DFT results

monoclinic O2Zr [P21/c], tantalum at the zirconium position neighboring magnesium at the zirconium position (Ta_Zr–Mg_Zr), charge -2, spin 1/2, about C1 symmetry, nucleus: Mg with 6 O at 2.04 to 2.28 Å, part of the defect, 3.17 Å from the atom with the most spin by PBEsol on HSE06 geometries -> ²⁵Mg nuclear quadrupole coupling constant 3.48 MHz, Voronoi atomic spin population ρ 0.001 electrons